Crystal	Symmetry	Functional	Atomic volume [Å³/atom]
monoclinic BiAlO3	#8	r2SCAN+rVV10	11.7
monoclinic FeOCl·H2O	#4	r2SCAN+rVV10	13.2